Calculated properties

Cu3Al2Sn [Amm2]
functional: DFT-r2SCAN
volume: 14.8 Å³/atom

Rb2PuO2Cl4 [C2/m], +1.6% biaxial strain in the (001) plane
functional: DFT-r2SCAN
magnetic moment per atom: 0.22 μ_B/atom